Relaxed structures from a DFT study of the reaction Al-N-H* + BCl3 → Al-N-BCl2* + HCl (next cycle's ligand exchange; following N-H* + AlMe3 → N-AlMe2* + CH4 and then N-AlMe2* + NH3 → N-AlMe(NH2)* + CH4 and then N-AlMe(NH2)* + NH3 → N-Al(NH2)2* + CH4; the grafted Al is bonded to one N and two NH2 of the surface) on β-Si3N4(0001) with 6.0 NH2 and 6.0 NH per nm²

They can include metastable forms, forms that only their symmetry keeps from distorting, and reference structures, such as a clean host or a free molecule. Many lattices were held, and may come from another functional. Learned potentials proposed many of the starting structures, and made any amorphous part.

A slab (1 Al, 1 B, 3 Cl, 48 H, 71 N and 45 Si atoms), relaxed in r2SCAN+rVV10 with the first 60 atoms held:
169
Lattice="13.1581 0 0 -6.5791 11.3953 0 0 0 25" pbc="T T F"
H 10.907 0.976 6
H 6.859 1.361 6
H 1.971 1.461 6
H 4.328 4.775 6
H 0.28 5.159 6
H 8.55 5.26 6
H -2.251 8.573 6
H 6.859 8.958 6
H 1.971 9.058 6
H 4.546 1.866 6.36
H -0.657 2.727 6.36
H 9.268 3.005 6.359
H -2.033 5.664 6.36
H 5.922 6.525 6.36
H 2.69 6.803 6.359
H 4.546 9.463 6.36
H -0.657 10.323 6.36
H -3.89 10.602 6.359
N 8.772 0 7.197
Si 10.487 0.212 7.197
Si 7.731 1.378 7.197
Si 1.52 2.207 7.197
N -0.203 2.392 7.197
N 4.609 2.426 7.197
N 8.752 2.779 7.197
N 2.193 3.798 7.197
Si 3.908 4.011 7.197
Si 1.152 5.177 7.197
Si 8.099 6.006 7.197
N -1.97 6.225 7.197
N 6.376 6.19 7.197
N 2.173 6.577 7.197
N -4.386 7.597 7.197
Si -2.672 7.809 7.197
Si 7.731 8.975 7.197
Si 1.52 9.804 7.197
N -0.203 9.989 7.197
N 4.609 10.023 7.197
N -4.406 10.375 7.197
N 4.386 0 8.649
N 10.985 1.02 8.649
N 1.97 1.372 8.649
N 6.782 1.406 8.649
Si 5.059 1.591 8.649
Si -1.152 2.42 8.649
Si 9.251 3.586 8.649
N -2.193 3.798 8.649
N 4.406 4.818 8.649
N 0.203 5.205 8.649
N 8.549 5.171 8.649
Si -1.52 5.39 8.649
Si 5.427 6.218 8.649
Si 2.672 7.384 8.649
N 4.386 7.597 8.649
N -2.173 8.617 8.649
N 1.97 8.969 8.649
N 6.782 9.003 8.649
Si 5.059 9.188 8.649
Si -1.152 10.017 8.649
Si -3.908 11.183 8.649
N 8.772 0.001 10.115
Si 10.492 0.206 10.095
Si 7.739 1.388 10.098
Si 1.508 2.208 10.099
N -0.217 2.398 10.092
N 4.614 2.406 10.091
N 8.756 2.797 10.099
N 2.192 3.798 10.117
Si 3.912 3.997 10.107
Si 1.159 5.187 10.102
Si 8.089 6.016 10.1
N -1.961 6.213 10.097
N 6.363 6.194 10.097
N 2.183 6.59 10.095
N -4.385 7.605 10.128
Si -2.664 7.798 10.105
Si 7.733 8.989 10.099
Si 1.509 9.809 10.091
N -0.217 9.976 10.099
N 4.613 10.014 10.099
N -4.404 10.388 10.098
N 10.978 1.024 11.535
N 1.961 1.374 11.546
N 6.792 1.391 11.542
Si 5.072 1.556 11.539
Si 9.248 3.622 11.547
Si 2.678 7.399 11.548
N 1.98 8.981 11.54
N 6.778 9.004 11.548
Si -1.157 2.413 11.556
N 4.408 4.795 11.561
N 0.225 5.24 11.561
N 8.554 5.206 11.555
Si -1.496 5.396 11.564
Si 5.41 6.201 11.553
N -2.168 8.589 11.567
Si 5.054 9.215 11.584
Si -1.151 9.984 11.57
Si -3.922 11.192 11.565
N -2.188 3.808 11.658
N 4.389 7.604 11.653
N -2.195 11.363 11.654
N -0.134 2.421 12.929
N 4.575 2.401 12.916
N 8.682 2.779 12.92
N 6.419 6.211 12.93
N -2.014 6.26 12.95
Si 10.496 0.23 13.001
Si 7.708 1.383 13.012
Si 1.565 2.223 13.009
Si 3.932 3.97 13.034
Si 1.168 5.165 13.019
Si 8.103 6.007 13.026
N 2.188 6.547 12.954
Si -2.689 7.828 13.035
Si 7.703 8.944 12.991
Si 1.588 9.85 12.973
N -0.12 9.984 12.954
N 4.575 10.054 12.991
N -4.457 10.327 12.954
N 8.782 0.043 13.134
N 2.215 3.815 13.122
N 8.759 7.598 13.189
H 4.138 1.778 13.598
H -0.465 3.098 13.618
H 2.948 6.555 13.637
H -0.458 10.677 13.627
H 9.18 3.077 13.747
H -2.359 5.617 13.658
H -3.711 10.302 13.652
H 5.896 6.451 13.768
N 6.748 1.284 14.438
N 2.19 1.433 14.401
N 0.179 5.078 14.43
N -2.274 8.739 14.434
N 2.234 9.046 14.419
N 10.966 1.036 14.461
H 11.946 1.294 14.514
N 4.502 4.523 14.545
N 8.608 5.189 14.47
H 1.904 8.081 14.459
N 6.655 9.005 14.459
H 6 1.945 14.596
H 5.502 4.384 14.644
H -0.458 5.838 14.625
H -1.306 8.961 14.611
Al 4.582 9.071 14.57
H 1.819 0.535 14.672
H 10.412 1.826 14.762
H 8.072 4.385 14.769
H 4.307 5.479 14.847
H 6.852 9.916 14.899
H 2.289 2.032 15.212
N 4.386 7.356 15.22
H 7.013 8.344 15.151
H 1.86 9.53 15.234
H 7.227 1.038 15.293
H 0.653 4.767 15.268
H 8.768 5.803 15.259
H -2.778 8.529 15.286
H 3.533 7.233 15.758
H 4.285 11.15 15.791
H 5.122 7.148 15.893
N 4.46 10.192 16.173
Cl 0.317 0.048 16.664
H 3.607 9.907 16.652
B 5.515 10.33 17.297
Cl 6.252 8.666 17.748
Cl 4.726 11.095 18.778

A slab (1 Al, 1 B, 3 Cl, 48 H, 71 N and 45 Si atoms), relaxed in r2SCAN+rVV10 with the first 60 atoms held:
169
Lattice="13.1581 0 0 -6.5791 11.3953 0 0 0 25" pbc="T T F"
H 10.907 0.976 6
H 6.859 1.361 6
H 1.971 1.461 6
H 4.328 4.775 6
H 0.28 5.159 6
H 8.55 5.26 6
H -2.251 8.573 6
H 6.859 8.958 6
H 1.971 9.058 6
H 4.546 1.866 6.36
H -0.657 2.727 6.36
H 9.268 3.005 6.359
H -2.033 5.664 6.36
H 5.922 6.525 6.36
H 2.69 6.803 6.359
H 4.546 9.463 6.36
H -0.657 10.323 6.36
H -3.89 10.602 6.359
N 8.772 0 7.197
Si 10.487 0.212 7.197
Si 7.731 1.378 7.197
Si 1.52 2.207 7.197
N -0.203 2.392 7.197
N 4.609 2.426 7.197
N 8.752 2.779 7.197
N 2.193 3.798 7.197
Si 3.908 4.011 7.197
Si 1.152 5.177 7.197
Si 8.099 6.006 7.197
N -1.97 6.225 7.197
N 6.376 6.19 7.197
N 2.173 6.577 7.197
N -4.386 7.597 7.197
Si -2.672 7.809 7.197
Si 7.731 8.975 7.197
Si 1.52 9.804 7.197
N -0.203 9.989 7.197
N 4.609 10.023 7.197
N -4.406 10.375 7.197
N 4.386 0 8.649
N 10.985 1.02 8.649
N 1.97 1.372 8.649
N 6.782 1.406 8.649
Si 5.059 1.591 8.649
Si -1.152 2.42 8.649
Si 9.251 3.586 8.649
N -2.193 3.798 8.649
N 4.406 4.818 8.649
N 0.203 5.205 8.649
N 8.549 5.171 8.649
Si -1.52 5.39 8.649
Si 5.427 6.218 8.649
Si 2.672 7.384 8.649
N 4.386 7.597 8.649
N -2.173 8.617 8.649
N 1.97 8.969 8.649
N 6.782 9.003 8.649
Si 5.059 9.188 8.649
Si -1.152 10.017 8.649
Si -3.908 11.183 8.649
N 8.779 0.002 10.132
Si 10.498 0.202 10.094
Si 7.74 1.39 10.102
Si 1.514 2.211 10.096
N -0.215 2.402 10.088
N 4.62 2.405 10.091
N 8.763 2.796 10.106
N 2.193 3.8 10.108
Si 3.915 3.994 10.104
Si 1.16 5.188 10.097
Si 8.088 6.013 10.104
N -1.964 6.218 10.092
N 6.364 6.188 10.096
N 2.179 6.591 10.091
N -4.39 7.602 10.13
Si -2.67 7.803 10.105
Si 7.728 8.986 10.109
Si 1.505 9.808 10.092
N -0.22 9.981 10.099
N 4.616 10.013 10.102
N -4.41 10.388 10.1
N 1.951 1.378 11.54
Si 5.076 1.551 11.538
Si -1.151 2.436 11.54
Si 5.409 6.192 11.549
Si 2.677 7.401 11.541
N 1.969 8.981 11.54
N 10.999 1.021 11.552
N 6.802 1.384 11.553
Si 9.251 3.625 11.556
N -2.183 3.819 11.648
N 4.412 4.787 11.556
N 0.221 5.242 11.555
N 8.548 5.204 11.568
Si -1.499 5.413 11.559
N 4.387 7.592 11.63
N -2.18 8.594 11.566
N 6.775 8.997 11.56
Si 5.057 9.192 11.581
Si -1.166 9.989 11.566
Si -3.935 11.192 11.571
N -2.205 11.366 11.646
N 4.575 2.393 12.91
N -0.143 2.457 12.946
N 8.739 2.748 12.931
N 6.405 6.195 12.934
N -2.031 6.275 12.939
N 2.202 6.54 12.941
N -0.132 10.005 12.942
Si 10.488 0.164 12.959
Si 7.718 1.385 13.03
Si 1.584 2.221 13.012
Si 3.933 3.962 13.025
Si 1.18 5.173 13.001
Si 8.09 6.025 13.033
Si -2.709 7.848 13.045
Si 7.666 8.968 13.039
Si 1.565 9.829 12.985
N 4.545 10.01 12.987
N -4.502 10.351 12.955
N 2.213 3.82 13.082
N 8.793 0.029 13.193
N 8.738 7.616 13.2
H -0.375 3.277 13.524
H 4.136 1.765 13.588
H 2.96 6.559 13.629
H -0.487 10.667 13.633
H -2.339 5.631 13.664
H -3.888 10.513 13.749
H 9.035 3.212 13.782
H 5.877 6.466 13.76
H 12.008 1.628 13.963
N 11.203 1.067 14.38
N 6.758 1.318 14.447
N 2.242 1.458 14.392
N 0.176 5.065 14.403
H 1.828 7.996 14.373
N -2.26 8.714 14.447
N 2.174 8.954 14.372
N 4.476 4.489 14.55
N 8.576 5.187 14.48
N 6.606 9.01 14.493
H 5.979 1.944 14.586
H -0.455 5.827 14.608
H -1.298 8.931 14.65
Al 4.465 9.042 14.602
H 5.472 4.345 14.666
H 10.572 1.715 14.844
H 7.941 4.485 14.842
H 4.28 5.451 14.842
H 1.683 0.748 14.874
H 6.766 9.92 14.993
H 11.693 0.504 15.119
H 2.472 2.149 15.102
H 0.641 4.735 15.24
H 8.845 5.803 15.238
N 4.352 7.282 15.159
H 6.963 8.33 15.165
H 7.183 1.016 15.311
H -2.836 8.66 15.273
H 1.926 9.392 15.255
H 5.124 7.073 15.79
H 3.544 7.202 15.775
H 3.415 10.85 16.015
N 4.081 10.09 16.098
Cl 0.29 0.171 16.358
B 4.596 10.024 17.383
Cl 5.677 8.692 17.902
Cl 4.034 11.117 18.671

A slab (1 Al, 1 B, 3 Cl, 48 H, 71 N and 45 Si atoms), relaxed in r2SCAN+rVV10 with the first 60 atoms held:
169
Lattice="13.1581 0 0 -6.5791 11.3953 0 0 0 25" pbc="T T F"
H 10.907 0.976 6
H 6.859 1.361 6
H 1.971 1.461 6
H 4.328 4.775 6
H 0.28 5.159 6
H 8.55 5.26 6
H -2.251 8.573 6
H 6.859 8.958 6
H 1.971 9.058 6
H 4.546 1.866 6.36
H -0.657 2.727 6.36
H 9.268 3.005 6.359
H -2.033 5.664 6.36
H 5.922 6.525 6.36
H 2.69 6.803 6.359
H 4.546 9.463 6.36
H -0.657 10.323 6.36
H -3.89 10.602 6.359
N 8.772 0 7.197
Si 10.487 0.212 7.197
Si 7.731 1.378 7.197
Si 1.52 2.207 7.197
N -0.203 2.392 7.197
N 4.609 2.426 7.197
N 8.752 2.779 7.197
N 2.193 3.798 7.197
Si 3.908 4.011 7.197
Si 1.152 5.177 7.197
Si 8.099 6.006 7.197
N -1.97 6.225 7.197
N 6.376 6.19 7.197
N 2.173 6.577 7.197
N -4.386 7.597 7.197
Si -2.672 7.809 7.197
Si 7.731 8.975 7.197
Si 1.52 9.804 7.197
N -0.203 9.989 7.197
N 4.609 10.023 7.197
N -4.406 10.375 7.197
N 4.386 0 8.649
N 10.985 1.02 8.649
N 1.97 1.372 8.649
N 6.782 1.406 8.649
Si 5.059 1.591 8.649
Si -1.152 2.42 8.649
Si 9.251 3.586 8.649
N -2.193 3.798 8.649
N 4.406 4.818 8.649
N 0.203 5.205 8.649
N 8.549 5.171 8.649
Si -1.52 5.39 8.649
Si 5.427 6.218 8.649
Si 2.672 7.384 8.649
N 4.386 7.597 8.649
N -2.173 8.617 8.649
N 1.97 8.969 8.649
N 6.782 9.003 8.649
Si 5.059 9.188 8.649
Si -1.152 10.017 8.649
Si -3.908 11.183 8.649
N 8.773 0.002 10.117
Si 10.493 0.205 10.096
Si 7.739 1.389 10.098
Si 1.508 2.208 10.1
N -0.217 2.399 10.093
N 4.614 2.405 10.091
N 8.756 2.797 10.099
N 2.192 3.798 10.119
Si 3.913 3.996 10.107
Si 1.159 5.186 10.102
Si 8.089 6.015 10.099
N -1.96 6.213 10.098
N 6.363 6.193 10.097
N 2.183 6.59 10.095
N -4.385 7.605 10.13
Si -2.663 7.798 10.105
Si 7.733 8.988 10.098
Si 1.509 9.809 10.091
N -0.217 9.976 10.1
N 4.612 10.013 10.099
N -4.404 10.388 10.098
N 10.98 1.021 11.538
N 1.961 1.374 11.547
N 6.792 1.393 11.543
Si 5.071 1.555 11.539
Si 9.249 3.622 11.548
Si 2.678 7.399 11.547
N 1.98 8.982 11.541
N 6.778 9.002 11.545
Si -1.157 2.412 11.558
N 4.409 4.794 11.562
N 0.224 5.239 11.562
N 8.553 5.204 11.555
Si -1.496 5.396 11.564
Si 5.41 6.2 11.553
N -2.167 8.588 11.568
Si 5.055 9.213 11.582
Si -1.151 9.984 11.571
Si -3.922 11.191 11.566
N -2.188 3.807 11.66
N 4.389 7.602 11.652
N -2.195 11.362 11.655
N -0.135 2.421 12.93
N 4.572 2.398 12.916
N 8.687 2.777 12.921
N 6.42 6.212 12.928
Si 10.499 0.226 13.004
Si 7.709 1.382 13.012
Si 1.565 2.223 13.01
Si 3.933 3.968 13.035
Si 1.168 5.165 13.018
Si 8.103 6.006 13.025
N -2.014 6.259 12.951
N 2.188 6.547 12.954
Si -2.688 7.827 13.035
Si 7.703 8.942 12.988
Si 1.588 9.849 12.974
N -0.12 9.984 12.955
N 4.574 10.049 12.99
N -4.458 10.325 12.953
N 8.784 0.042 13.139
N 2.215 3.815 13.125
N 8.759 7.597 13.189
H 4.132 1.775 13.596
H -0.464 3.1 13.619
H 2.949 6.554 13.635
H -0.456 10.681 13.625
H 9.222 3.042 13.738
H -2.365 5.616 13.657
H -3.712 10.299 13.652
H 5.897 6.45 13.767
N 6.743 1.28 14.433
N 2.186 1.432 14.402
N 0.179 5.081 14.429
N -2.274 8.74 14.433
N 2.234 9.047 14.422
N 10.969 1.026 14.469
H 11.943 1.303 14.523
N 4.508 4.52 14.543
N 8.611 5.191 14.47
H 1.899 8.085 14.469
N 6.656 8.996 14.455
H 5.992 1.939 14.583
H 5.507 4.373 14.639
H -0.46 5.841 14.616
H -1.306 8.967 14.603
Al 4.588 9.061 14.565
H 1.815 0.534 14.672
H 8.093 4.368 14.747
H 10.398 1.791 14.8
H 4.323 5.481 14.838
H 6.856 9.905 14.899
H 7.012 8.332 15.144
H 2.284 2.03 15.214
N 4.385 7.346 15.209
H 1.867 9.54 15.234
H 7.22 1.041 15.291
H 0.658 4.782 15.269
H 8.725 5.806 15.267
H -2.772 8.526 15.286
H 3.522 7.214 15.729
H 4.317 11.129 15.807
H 5.109 7.146 15.898
N 4.483 10.168 16.179
Cl 0.348 0.005 16.678
H 3.63 9.888 16.658
B 5.548 10.279 17.298
Cl 6.283 8.603 17.714
Cl 4.776 11.016 18.801

A slab (1 Al, 1 B, 3 Cl, 48 H, 71 N and 45 Si atoms), relaxed in r2SCAN+rVV10 with the first 60 atoms held:
169
Lattice="13.1581 0 0 -6.5791 11.3953 0 0 0 25" pbc="T T F"
H 10.907 0.976 6
H 6.859 1.361 6
H 1.971 1.461 6
H 4.328 4.775 6
H 0.28 5.159 6
H 8.55 5.26 6
H -2.251 8.573 6
H 6.859 8.958 6
H 1.971 9.058 6
H 4.546 1.866 6.36
H -0.657 2.727 6.36
H 9.268 3.005 6.359
H -2.033 5.664 6.36
H 5.922 6.525 6.36
H 2.69 6.803 6.359
H 4.546 9.463 6.36
H -0.657 10.323 6.36
H -3.89 10.602 6.359
N 8.772 0 7.197
Si 10.487 0.212 7.197
Si 7.731 1.378 7.197
Si 1.52 2.207 7.197
N -0.203 2.392 7.197
N 4.609 2.426 7.197
N 8.752 2.779 7.197
N 2.193 3.798 7.197
Si 3.908 4.011 7.197
Si 1.152 5.177 7.197
Si 8.099 6.006 7.197
N -1.97 6.225 7.197
N 6.376 6.19 7.197
N 2.173 6.577 7.197
N -4.386 7.597 7.197
Si -2.672 7.809 7.197
Si 7.731 8.975 7.197
Si 1.52 9.804 7.197
N -0.203 9.989 7.197
N 4.609 10.023 7.197
N -4.406 10.375 7.197
N 4.386 0 8.649
N 10.985 1.02 8.649
N 1.97 1.372 8.649
N 6.782 1.406 8.649
Si 5.059 1.591 8.649
Si -1.152 2.42 8.649
Si 9.251 3.586 8.649
N -2.193 3.798 8.649
N 4.406 4.818 8.649
N 0.203 5.205 8.649
N 8.549 5.171 8.649
Si -1.52 5.39 8.649
Si 5.427 6.218 8.649
Si 2.672 7.384 8.649
N 4.386 7.597 8.649
N -2.173 8.617 8.649
N 1.97 8.969 8.649
N 6.782 9.003 8.649
Si 5.059 9.188 8.649
Si -1.152 10.017 8.649
Si -3.908 11.183 8.649
N 8.775 0.002 10.119
Si 10.497 0.203 10.098
Si 7.742 1.392 10.096
Si 1.507 2.206 10.102
N -0.216 2.401 10.09
N 4.611 2.405 10.09
N 8.758 2.799 10.096
N 2.19 3.796 10.123
Si 3.911 3.996 10.107
Si 1.157 5.185 10.102
Si 8.086 6.012 10.102
N -1.962 6.214 10.096
N 6.36 6.192 10.098
N 2.182 6.587 10.095
N -4.387 7.604 10.137
Si -2.665 7.799 10.105
Si 7.732 8.99 10.099
Si 1.511 9.809 10.092
N -0.215 9.975 10.1
N 4.612 10.01 10.1
N -4.401 10.388 10.097
N 10.996 1.016 11.539
N 6.795 1.407 11.54
Si 5.076 1.558 11.537
Si 2.675 7.394 11.549
N 1.979 8.977 11.541
N 6.777 9.013 11.549
N 1.952 1.367 11.554
Si -1.158 2.419 11.55
Si 9.245 3.618 11.552
N 4.403 4.792 11.563
N 0.221 5.241 11.561
N 8.541 5.196 11.558
Si -1.501 5.396 11.562
Si 5.407 6.196 11.554
N -2.168 8.588 11.571
Si 5.049 9.208 11.586
Si -1.144 9.981 11.573
Si -3.911 11.192 11.561
N -2.192 3.808 11.653
N 4.386 7.598 11.653
N -2.185 11.363 11.652
N -0.145 2.444 12.929
N 4.558 2.401 12.905
N 8.717 2.76 12.931
N 6.418 6.213 12.927
N -2.026 6.253 12.949
N -4.427 10.318 12.948
Si 10.501 0.231 13.003
Si 7.71 1.379 13.011
Si 1.553 2.221 13.015
Si 3.922 3.968 13.036
Si 1.163 5.169 13.02
Si 8.102 6 13.032
N 2.184 6.547 12.957
Si -2.692 7.823 13.035
Si 7.709 8.95 12.986
Si 1.593 9.848 12.974
N -0.114 9.979 12.962
N 4.548 10.04 12.986
N 8.788 0.038 13.136
N 2.204 3.812 13.137
N 8.75 7.598 13.206
H 4.163 1.776 13.607
H 9.447 2.77 13.638
H -0.438 3.187 13.569
H -2.418 5.609 13.636
H -3.659 10.248 13.62
H -0.438 10.692 13.622
H 2.93 6.568 13.656
H 5.897 6.476 13.757
N 10.966 1.093 14.424
N 6.711 1.261 14.4
N 2.128 1.419 14.421
H 11.802 1.66 14.425
N 0.16 5.076 14.421
N -2.266 8.742 14.43
N 2.261 9.054 14.434
N 6.654 9.083 14.44
N 4.492 4.516 14.547
N 8.639 5.183 14.451
H 1.91 8.103 14.536
H 1.876 0.466 14.625
H 6.001 1.957 14.574
H 8.304 4.249 14.638
H 5.499 4.42 14.637
H -0.495 5.826 14.591
H -1.292 8.973 14.567
Al 4.36 9.062 14.559
H 6.705 10.074 14.684
H 4.251 5.456 14.863
H 10.27 1.369 15.104
N 4.396 7.348 15.221
H 7.115 8.585 15.202
H 1.937 9.586 15.249
H 7.172 0.962 15.25
H 2.257 1.983 15.25
H 0.643 4.804 15.268
H 8.69 5.738 15.295
H -2.699 8.448 15.296
H 5.262 7.084 15.683
H 4.752 11.133 15.791
H 3.695 7.265 15.957
N 4.55 10.189 16.165
H 5.411 9.866 16.606
Cl 8.753 0.121 16.83
B 3.572 10.362 17.36
Cl 2.83 8.734 17.861
Cl 4.487 11.127 18.767

A slab (1 Al, 1 B, 3 Cl, 48 H, 71 N and 45 Si atoms), relaxed in r2SCAN+rVV10 with the first 60 atoms held:
169
Lattice="13.1581 0 0 -6.5791 11.3953 0 0 0 25" pbc="T T F"
H 10.907 0.976 6
H 6.859 1.361 6
H 1.971 1.461 6
H 4.328 4.775 6
H 0.28 5.159 6
H 8.55 5.26 6
H -2.251 8.573 6
H 6.859 8.958 6
H 1.971 9.058 6
H 4.546 1.866 6.36
H -0.657 2.727 6.36
H 9.268 3.005 6.359
H -2.033 5.664 6.36
H 5.922 6.525 6.36
H 2.69 6.803 6.359
H 4.546 9.463 6.36
H -0.657 10.323 6.36
H -3.89 10.602 6.359
N 8.772 0 7.197
Si 10.487 0.212 7.197
Si 7.731 1.378 7.197
Si 1.52 2.207 7.197
N -0.203 2.392 7.197
N 4.609 2.426 7.197
N 8.752 2.779 7.197
N 2.193 3.798 7.197
Si 3.908 4.011 7.197
Si 1.152 5.177 7.197
Si 8.099 6.006 7.197
N -1.97 6.225 7.197
N 6.376 6.19 7.197
N 2.173 6.577 7.197
N -4.386 7.597 7.197
Si -2.672 7.809 7.197
Si 7.731 8.975 7.197
Si 1.52 9.804 7.197
N -0.203 9.989 7.197
N 4.609 10.023 7.197
N -4.406 10.375 7.197
N 4.386 0 8.649
N 10.985 1.02 8.649
N 1.97 1.372 8.649
N 6.782 1.406 8.649
Si 5.059 1.591 8.649
Si -1.152 2.42 8.649
Si 9.251 3.586 8.649
N -2.193 3.798 8.649
N 4.406 4.818 8.649
N 0.203 5.205 8.649
N 8.549 5.171 8.649
Si -1.52 5.39 8.649
Si 5.427 6.218 8.649
Si 2.672 7.384 8.649
N 4.386 7.597 8.649
N -2.173 8.617 8.649
N 1.97 8.969 8.649
N 6.782 9.003 8.649
Si 5.059 9.188 8.649
Si -1.152 10.017 8.649
Si -3.908 11.183 8.649
Si 10.492 0.203 10.097
Si 7.742 1.388 10.096
Si 1.505 2.207 10.099
N -0.22 2.396 10.095
N 4.616 2.409 10.091
N 8.754 2.798 10.096
N 2.191 3.798 10.125
Si 3.913 3.997 10.103
Si 1.157 5.187 10.101
Si 8.085 6.012 10.102
N -1.966 6.212 10.095
N 6.359 6.192 10.101
N 2.183 6.588 10.093
N -4.387 7.602 10.132
Si -2.665 7.799 10.105
Si 7.734 8.987 10.101
Si 1.511 9.805 10.096
N -0.215 9.971 10.099
N 4.616 10.013 10.1
N -4.397 10.384 10.092
N 2.193 11.394 10.118
N 10.971 1.02 11.539
N 1.96 1.365 11.542
N 6.798 1.403 11.544
Si 5.081 1.56 11.536
Si 9.239 3.62 11.548
Si 2.681 7.395 11.548
N 1.981 8.974 11.546
Si -3.898 11.192 11.548
Si -1.168 2.409 11.555
N 4.406 4.798 11.564
N 0.211 5.231 11.554
N 8.535 5.198 11.561
Si -1.51 5.392 11.56
Si 5.417 6.205 11.567
N -2.167 8.586 11.569
N 6.788 9.015 11.559
Si 5.061 9.216 11.586
Si -1.141 9.977 11.572
N -2.176 11.366 11.643
N 10.96 3.804 11.656
N 4.392 7.604 11.655
N -0.154 2.404 12.932
N 4.561 2.407 12.907
N 8.702 2.762 12.924
N -2.032 6.25 12.946
N 2.187 6.522 12.94
N -4.396 10.328 12.936
Si 10.495 0.225 13.009
Si 7.716 1.371 13.01
Si 1.543 2.199 13.004
Si 3.896 3.968 13.001
Si 1.147 5.155 13.01
Si 8.084 6.007 13.033
N 6.397 6.198 12.96
Si -2.698 7.82 13.033
Si 7.73 8.976 12.997
Si 1.597 9.827 12.994
N -0.114 9.975 12.96
N 4.592 10.062 12.988
N 8.782 0.027 13.149
N 2.187 3.791 13.132
N 8.745 7.601 13.196
H 4.135 1.783 13.595
H -0.475 3.089 13.62
H -2.428 5.609 13.633
H 2.976 6.407 13.573
H -3.635 10.271 13.616
H -0.452 10.67 13.63
H 9.353 2.914 13.683
H 5.912 6.634 13.773
N 6.731 1.28 14.421
N 2.168 1.409 14.402
N 0.149 5.082 14.415
N -2.272 8.733 14.43
N 2.27 9.021 14.422
N 10.931 1.035 14.475
N 4.306 4.703 14.495
N 8.641 5.184 14.454
H 2.003 8.039 14.465
N 6.747 9.174 14.482
H 1.875 0.461 14.585
H 11.881 1.367 14.577
H 6.024 1.988 14.563
H -0.514 5.833 14.554
H -1.297 8.94 14.591
Al 4.696 9.113 14.58
H 8.191 4.303 14.665
H 5.27 4.921 14.705
H 6.961 10.109 14.847
H 10.287 1.675 14.915
H 4.054 6.679 15.118
N 4.759 7.399 15.143
H 7.081 8.543 15.211
H 7.201 1.038 15.283
H 2.075 1.953 15.251
H 3.85 4.27 15.289
H 0.641 4.868 15.273
H 8.656 5.771 15.28
H -2.753 8.491 15.287
H 1.904 9.476 15.257
H 4.258 11.111 15.872
H 5.244 7.308 16.032
N 4.504 10.166 16.22
Cl 0.278 0.171 16.733
H 3.681 9.787 16.686
B 5.554 10.355 17.345
Cl 6.396 8.735 17.767
Cl 4.722 11.039 18.842
